| Compound | Case | Theory | Remark | Result |
|---|---|---|---|---|
| an extra Ni atom in amorphous SiO2 | charge +1, mean over cells | PBEsol on r²SCAN geometries | the same calculation in r2SCAN missed its lab check; a learned potential made the glass | activation barrier for moving 10 Å from the ground-state site 0.87 eV |
| polar orthorhombic (Pca21) HfO2 with La on 6.25% of the cation sites and Mo on 3.12% of the cation sites | stress-free, one quasi-random Hf29La2MoO64 cell, uniform polarization reversal with oxygen crossing the cation planes, through Pbcm | r²SCAN+rVV10 | this method missed its lab check; real films switch at far lower fields | E_c (intrinsic, max. path slope, forward) 17.4 MV/cm; homogeneous-switching coercive field from the path's steepest slope, backward 17.3 MV/cm |
| gas-phase reaction ZrCp(NMe2)3 + H2O → Zr(NMe2)3(OH) + CpH | - | transition-state theory on CCSD(T)//PBE0-D3(BJ) | not checked against measurements; the barrier from the reactants' complex may be much higher | common logarithm of the pseudo-unimolecular rate constant in s⁻¹ at 200 °C with the co-reactant at 100 Pa -7.1; common logarithm of the pseudo-unimolecular rate constant in s⁻¹ at 300 °C with the co-reactant at 100 Pa -5.4; common logarithm of the pseudo-unimolecular rate constant in s⁻¹ at 400 °C with the co-reactant at 100 Pa -4.3 |
| gas-phase ion-pair formation e⁻ + InMe2(vinyl) → InMe2⁺ + C2H3⁻ + e⁻ | - | r²SCAN-D4//ωB97X-D3(BJ) | not checked against measurements | thermochemical threshold at 0 K 8.20 eV |